compound; space group; theory; mean Hf–neighbor distance (5 nearest neighbors) [angstrom]
Hf₃ZrGa₂; Fmm2, orthorhombic; r²SCAN; 2.867